{"formula": "C₁₈H₂₄FeN₁₄O₆", "sg": "R-3, No. 148", "xc": "r2SCAN+rVV10", "Vzz(Fe) [×10²¹ V/m²]": -0.81, "EFG asymmetry parameter η at the Fe site": 0.00, "Vzz(O) [×10²¹ V/m²]": 21.4, "EFG asymmetry parameter η at the O site": 0.82, "absolute value of the nuclear quadrupole coupling constant of oxygen [MHz]": 13.2, "frequency of the uppermost O NQR line [MHz]": 3.61}
{"formula": "MnCr₃O₈", "sg": "Cmc2₁, No. 36", "xc": "r2SCAN+U", "enthalpy of formation [eV per atom]": -1.90}
{"formula": "AgAuNb₂Se₄", "sg": "P-3m1, No. 164", "xc": "r2SCAN", "mean Bader effective charge QB of Ag [e]": 0.24, "mean Bader effective charge QB of Au [e]": 0.06, "mean Bader effective charge QB of Nb [e]": 1.36, "mean Bader effective charge QB of Se [e]": -0.76}
{"formula": "VCo2Ni8", "sg": "C2/m", "xc": "r2SCAN", "elastic constant C11 [GPa]": 363, "elastic constant C12 [GPa]": 187, "elastic constant C13 [GPa]": 106, "elastic constant C22 [GPa]": 292, "elastic constant C23 [GPa]": 194, "elastic constant C33 [GPa]": 356}
{"formula": "ordered Ta₀.₅Nb₀.₅ON", "sg": "C2/m, No. 12", "xc": "r2SCAN", "mean Bader effective charge QB of Ta [e]": 2.91, "mean Bader effective charge QB of Nb [e]": 2.62, "mean Bader effective charge QB of O [e]": -1.22, "mean Bader effective charge QB of N [e]": -1.54}
{"formula": "Rb₂AgBrCl₃", "sg": "Amm2, No. 38", "xc": "r2SCAN+rVV10", "convex hull distance ΔE_hull [meV/atom]": 52, "atomization energy per atom [eV per atom]": 2.97, "D_calc [g cm⁻³]": 3.31}
{"formula": "Sr2Au3InGa4", "sg": "P-4m2", "xc": "r2SCAN", "dNN(Au–Ga) [Å]": 2.55, "dNN(In–Ga) [Å]": 2.74, "dNN(Sr–Ga) [Å]": 3.38}
{"formula": "ZnSiO₃", "sg": "Pbca, No. 61", "xc": "r2SCAN", "elastic constant C44 [GPa]": 59.1, "elastic constant C55 [GPa]": 53.2, "elastic constant C66 [GPa]": 44.2}
{"formula": "Tl₂HgBr₄", "sg": "C2/m, No. 12", "xc": "r2SCAN+rVV10 shifted to the HSE06 gap", "direct-transition absorption onset at α = 1 × 10⁴ cm⁻¹ [eV]": 2.97, "calculated onset energy in excess of the band gap Eg [eV]": 0.20, "direct-transition absorption onset at α = 10 × 10⁴ cm⁻¹ [eV]": 3.29, "direct optical absorption coefficient α at λ = 589 nm [per μm]": 0.00, "maximum theoretical PV efficiency for a 0.5-micrometer-thick absorber (direct absorption only) [%]": 5.0}
{"formula": "Zr₂Ni₆Al", "sg": "P-3m1, No. 164", "xc": "r2SCAN", "imaginary part of the interband dielectric function at 0.5 eV": 76, "imaginary part of the interband dielectric function at 0.75 eV": 55, "imaginary part of the interband dielectric function at 1 eV": 42, "imaginary part of the interband dielectric function at 1.25 eV": 34, "imaginary part of the interband dielectric function at 1.5 eV": 34, "imaginary part of the interband dielectric function at 2 eV": 25}
{"formula": "K3Na3MgBr8", "sg": "R-3m", "xc": "r2SCAN+rVV10", "absolute value of the nuclear quadrupole coupling constant of sodium [MHz]": 0.712, "frequency of the uppermost Na NQR line [MHz]": 0.362, "Vzz(Mg) [×10²¹ V/m²]": 0.117, "EFG asymmetry parameter η at the Mg site": 0.00, "absolute value of the nuclear quadrupole coupling constant of magnesium [MHz]": 0.564, "frequency of the uppermost Mg NQR line [MHz]": 0.169}
{"formula": "RbMg₄Mn₆O₁₅", "sg": "Im-3m, No. 229", "xc": "r2SCAN+U", "mean Bader effective charge QB of Rb [e]": 0.89, "mean Bader effective charge QB of Mg [e]": 1.76, "mean Bader effective charge QB of Mn [e]": 1.89, "mean Bader effective charge QB of O [e]": -1.28}
{"formula": "RuRhP", "sg": "Pnma, No. 62", "xc": "r2SCAN", "intraband plasma frequency [eV]": 1.98, "RMS Fermi velocity [×10⁵ m/s]": 2.08, "bulk resistivity × electron mean free path [×10⁻¹⁶ Ω m²]": 29.1, "lowest Drude plasma frequency [eV]": 1.91, "ωp,max [eV]": 2.08, "electrical resistivity times electron mean free path (ρ·λ) for transport along the best axis [×10⁻¹⁶ Ω m²]": 28.0}
{"formula": "LiYSe₂", "sg": "R-3m, No. 166", "xc": "r2SCAN", "hole effective mass mh* in the (001) plane [m0]": 1.9, "c-axis hole effective mass [m0]": 0.35}
{"formula": "Ca₃Zn₂In", "sg": "Cmmm, No. 65", "xc": "r2SCAN", "modulus of rigidity [GPa]": 23.1, "modulus of elasticity [GPa]": 57.4, "Poisson's ratio (μ)": 0.24, "D_calc [g cm⁻³]": 3.93, "bulk modulus under hydrostatic loading [GPa]": 37.0, "A^U": 2.0}
{"formula": "Mn3Pd4Pt", "sg": "Cmmm", "xc": "r2SCAN", "log-log slope of magnetic moment versus volume": 0.36, "bulk modulus under hydrostatic loading [GPa]": 156}